GGA-PBEsol gives hexagonal CuLiSi (P-62m, hexagonal) a min. optical phonon freq. at Γ (imag. as negative) of 127.9 cm-1.

GGA-PBE gives α-gallium nitride a min. optical phonon freq. at Γ (imag. as negative) of 137.6 cm-1, a mean clamped-ion dielectric constant of 5.991 and a long-wavelength index of refraction (isotropic average) of 2.448. Experimentally, it has an electronic permittivity of 5.35 and a refractive index of 2.5 (wurtzite).